Calculated properties

DFT (r2SCAN) run on W3Ru3C (space group Fd-3m) finished: total magnetic moment per atom = 0.00 μB per atom
DFT (r2SCAN) run on silver monofluoride (space group No. 194), (10-10) surface finished: surface energy = 0.45 J m⁻²
r²SCAN+rVV10 run on Sc2HfPt3SnSb2 (space group No. 115) finished: theoretical density = 10.62 g/cm³, ΔE vs. competing phases = 1 meV atom⁻¹, cohesive energy = 5.95 eV per atom
DFT (r2SCAN) run on W2NiRu (space group No. 123), (111) surface, no spin finished: WF = 5.19 eV
DD-RSH-CAM with spin-orbit coupling run on chalcopyrite Ga0.5Al0.5As finished: theoretical E_g^dir − E_g (DD-RSH-CAM) = 0.00 eV
DFT (r2SCAN) run on Cu2HfSi2S6 (space group No. 5) finished: theoretical density = 4.26 g/cm³, ΔE vs. competing phases = 76 meV atom⁻¹, cohesive energy = 4.58 eV per atom
DFT (r2SCAN) run on Tl15Sr16AuBr32Cl16 (space group No. 3) finished: elastic shear modulus = 8 GPa, elastic modulus (E) = 21 GPa
r²SCAN+rVV10 run on silver(I) iodide (space group No. 164), (10-12) surface finished: surface energy = 0.20 J m⁻²
DFT (r2SCAN) run on CaLa4CeNb6O24 (space group No. 2) finished: theoretical band-gap energy = 1.82 eV
DFT-PBEsol run on MoBe2 (space group No. 227) finished: total magnetic moment per atom = 0.00 μB per atom
hybrid DFT (HSE06) run on Cu6Te3S (space group R3c) finished: theoretical band-gap energy = 0.00 eV
DFT (r2SCAN) run on ScNi4As2 (space group No. 136) finished: atomic volume = 13.2 Å³/atom
the study of a defect (r²SCAN, against HSE06's band edges) run on Li5Ba6Cu5MgGe4Si2S24 (space group No. 1), phosphorus atom occupying a sulfur lattice site finished: acceptor PL peak energy = 1.14 eV, defect formation energy (DFE) with E_F at the center of the band gap, under defect-favoring growth conditions = 1.22 eV
r²SCAN+U+rVV10 run on nickel dinitrate (space group No. 147) (remark: the magnetic order is undecided) finished: maximum magnetic moment on an individual atom = 1.70 Bohr magnetons, saturation magnetic polarisation J_s = 0.26 T, min(E_non-FM) − E_FM = 0.0 meV per magnetic atom
DFT-PBEsol run on La3SbTe3 (space group No. 161) finished: E_f = -1.55 eV per atom
DFT (r2SCAN) run on LuSiO2N (space group No. 15), (100) surface finished: surface energy = 1.50 J m⁻²